First-principles data

Q: What does LAK give for SnGeSi2O8 (Immm)?
A: The calculated smallest direct gap is 3.436 eV.

Q: What does WC give for W2MoSi6 (C222, orthorhombic) (uniaxial strain ∥ [001]: -0.5%) (remark: doubtful: it includes the strain energy of another functional's geometry)?
A: The energy relative to the unstrained cell is 0.422 meV/atom.

Task: estimate the DFT-PBE result for RbKRhF6 (F-43m, cubic).
Answer: density of states within about 0.2 eV of the Fermi level 0.802 states/eV per atom, spin polarisation near the Fermi level -99.61 % and largest spin moment on one atom 0.678 μB

Task: estimate the PET-MAD-S 1.6 (machine-learned potential) result for ordered W0.125Mo0.875 (P2/m, monoclinic).
Answer: shear modulus (Hill average) 102.3 GPa and Young's modulus (Hill average) 258.0 GPa